nickel manganese oxide (Ni3MnO4) in Cmmm, #65 by r2SCAN+U -> formation energy from the elements -1.41 eV per atom
barium niobium oxide (Ba5Nb2O9) in I4/mmm, #139 by DFT-HSE06 -> formation energy from the elements -2.77 eV per atom
NaSb5Te8 in P2/m, #10 by r2SCAN+rVV10 -> formation energy from the elements -0.24 eV per atom
B4F34GeMg3Sb4 in R3, #146 by r2SCAN+rVV10 -> formation energy from the elements -2.98 eV per atom
barium lanthanum gallium oxide (BaLaGa3O7) in Cmm2, #35 by DFT-r2SCAN -> formation energy from the elements -2.67 eV per atom
BP in P63/mmc by r2SCAN+rVV10 -> formation energy from the elements -0.05 eV per atom; vs expt.: BP (cubic, F-43m): formation enthalpy -29 kcal/mol (295 K, from violet phosphorus)
lanthanum titanium oxide (La14Ti12O45) in P1, #1 by r2SCANh -> formation energy from the elements -3.65 eV per atom
GeSi2 in I41/amd, #141 by r2SCAN+rVV10 -> formation energy from the elements 0.01 eV per atom
AcAg2Cd in Fm-3m by DFT-r2SCAN -> formation energy from the elements -0.21 eV per atom
ZnTiO3 in R-3c by r2SCAN+rVV10 -> formation energy from the elements -2.65 eV per atom; vs expt.: ZnTiO3 (R-3): formation enthalpy -309.1 kcal/mol, or -2.681 eV/atom (298 K)
AlCNSi in Pmn21, #31 by DFT-r2SCAN -> formation energy from the elements -0.91 eV per atom
SrPt2Al in R-3m by DFT-PBEsol -> formation energy from the elements -0.85 eV per atom